Simulation summary

PBE+D3(BJ) run on Ta2ZrPtSe8 in C2 (remark: doubtful: the cell and its end members may not have kept one structure) finished: enthalpy of mixing ΔH_mix from the C2/c end members TaPtSe4 and TaZrSe4 = 38.27 meV per atom